Calculated properties

IrTiO₄ in #113, neutral Ti vacancy (V_{Ti}), periodic cell with 24 atoms by r2SCAN meta-GGA -> density of states within about 0.4 eV of the Fermi level 0.541 states/eV per atom
NiSi2 in Fm-3m, (110) surface, 7.7 Å film by GGA-PBE -> work function 4.61 eV; vs observed: NiSi2 (Fm-3m): work function 5.03 eV
Bi₄Sb₂Te₉ in #12, two-dimensional (2D) nanosheet, 1-layer by rVV10 -> electron affinity 4.62 eV
GaScY₂N₄ in #160, (112̄0) surface plane, 8.2 Å slab by GGA-PBE (remark: doubtful: it includes the strain energy of another functional's geometry) -> surface energy 1.87 J/m2
GaVSe4 in C2 by PET-MAD-S 1.6 (machine-learned potential) -> volume 26.9 Å³/atom
Ga4Se3S in Cm, sheet, 1 layer by rVV10 -> cleavage energy 0.31 J/m2
metacinnabar (HgS), (110) surface plane, 10.4 Å slab by GGA-PBEsol -> mean distance to the nearest neighbour 2.499 Å, distance between the film's outermost nuclei 8.651 Å, shortest distance between two atoms 2.468 Å
Al2InGa3As4N2 in Cm by PET-MAD-S 1.6 (machine-learned potential) -> formation energy -0.46 eV/atom
NiFe₂ in #164, Cu substituting for Ni (Cu_{Ni}), substituted fraction x = 1/9 by MACE-MPA-0 (machine-learned potential) -> substitution energy 0.42 eV
TaZrC₂ in #166, (101̄0) surface plane, 4.6 Å slab by GGA-PBE (remark: doubtful: it includes the strain energy of another functional's geometry) -> surface energy 3.80 J/m2
tetragonal MgH₂, (001) surface plane, 9.0 Å slab by HSE06@PBE -> calculated band gap 4.50 eV
BN in #187, two-dimensional (2D) nanosheet, number of layers: 3 by DFT-LDA -> cleavage energy 0.35 J/m2
rock-salt LiCl in Fm-3m, (110) surface, 16.1 Å film by PBE+D3 -> ionization energy 6.39 eV
AlGaInAs₃ in #44, (010) surface plane, 8.3 Å slab by GGA-PBEsol -> ionization energy 5.05 eV
MgZnO2 in R3m, neutral Zn vacancy, 28-atom cell by GGA-PBE -> mean outward shift of the defect site's first shell of neighbours 0.244 Å, largest shift of a host atom 0.275 Å
KF in #225, (001) surface plane, 5.4 Å slab by GGA-PBE -> mean distance to the nearest neighbour 2.657 Å, distance between the film's outermost nuclei 2.698 Å, shortest distance between two atoms 2.657 Å
InLiO₂ in #141, Hg substituting for In (Hg_{In}), substituted fraction x = 1/8 by GGA-PBE (remark: doubtful: the moment doesn't fit the electron count, so bands are partly filled on this k-mesh) -> net spin moment of the cell 0.775 μB, largest spin moment on one atom 0.126 μB
CrTe in Fm-3m, (001) surface, 8.6 Å film by BLYP -> work function 3.52 eV
PdSe2 in Pa-3, neutral Se vacancy, 24-atom cell, Pd-rich by MACE-MPA-0 (machine-learned potential) -> formation energy 0.42 eV
HfLi₂F₆ in #162, (112̄0) surface plane, 7.5 Å slab by HSE06@PBE -> electron affinity 2.64 eV
ScIn2AlN4 in P2/m by GGA-PBEsol -> elastic Debye temperature 623.1 K
Ge₃Si₃N₈ in #174, neutral N vacancy (V_{N}) (next to 2 Ge and 1 Si), periodic cell with 28 atoms by RPBE (remark: doubtful) -> net spin moment of the cell 0.167 μB, largest spin moment on one atom 0.049 μB
Au₂Ti, thin (001)-oriented layer, thickness of about 13 Å, with substitution of the outermost Au by Pd by LDA (VWN) -> density of states within about 0.2 eV of the Fermi level 0.999 states/eV per atom, largest spin moment on one atom 0.000 μB
CoSr₂H₆ in #225, Bi substituting for Sr (Bi_{Sr}), substituted fraction x = 1/8 by GGA-PBEsol -> density of states within about 0.4 eV of the Fermi level 0.199 states/eV per atom